DFT results

formula & symmetry & case & measured & method & remark & work function [eV] \\
\hline
C$_3$Hf$_2$V & I4/mmm & (110) facet, slab thickness = 9.0 Å & - & PBEsol & - & 3.9 \\
Ag$_3$Au$_4$Sn$_2$ & C2/m & (100) facet, slab thickness = 8.7 Å & - & r2SCAN & doubtful: the cells may differ in a second way, such as a distortion that only some of them made, so their differences needn't come from the stated change & 4.4 \\
Al$_4$Cu$_5$ & I4/mmm & (110) facet, slab thickness = 11.1 Å & - & r2SCAN+rVV10 & doubtful: the k-mesh, or the interpolation on it, may be too coarse & 4.6 \\
InSbSn & P3m1 & (11$\bar{2}$0) facet, slab thickness = 10.7 Å & - & rMS-RPBEl & - & 4.0 \\
AsHfRh & - & thin film exposing the (10$\bar{1}$0) face, roughly 11 angstroms thick, using the ordered phase's crystallographic axes, outermost hafnium atoms replaced by titanium & - & r2SCAN & - & 3.7 \\
Li & - & thin film exposing the (0001) face, with a thickness of about 15 Å & - & r2SCAN+SOC & - & 3.3 \\
AlN$_2$Ta & P3m1 & (11$\bar{2}$0) facet, slab thickness = 7.8 Å & - & HSEsol & - & 3.4 \\
Ni$_4$Ru & I4/m & (110) facet, slab thickness = 4.0 Å & - & LDA & - & 4.5 \\
NbRhSe$_2$Te$_2$ & Pm & nanosheet, 2 monolayers & - & rev-vdW-DF2 & doubtful & 5.2 \\
NiSi & Pmmn & (100) facet, slab thickness = 5.9 Å & NiSi (Pnma): work function = 4.82 eV & r2SCAN & - & 5.0 \\
LiO$_3$ & Imm2 & (010) facet, slab thickness = 12.4 Å & - & PBEsol & - & 6.3 \\
Au$_3$Hf$_2$Rh & P4mm & (110) facet, slab thickness = 9.8 Å & - & PBEsol & - & 4.6 \\
Au$_4$RhY$_5$ & P4/mmm & (101) facet, slab thickness = 10.3 Å & - & HSE06 & - & 3.6 \\
Ru$_2$W & I4$_1$/amd & (001) facet, slab thickness = 17.6 Å & - & r2SCAN+rVV10 & - & 5.0 \\
MgZn2Al2 & I4/mmm & (100) surface, 5.8 Å film & - & PBEsol & - & 4.2 \\
CaLa2Ir & R-3m & (11-20) surface, 8.3 Å film & - & r2SCAN & - & 2.8 \\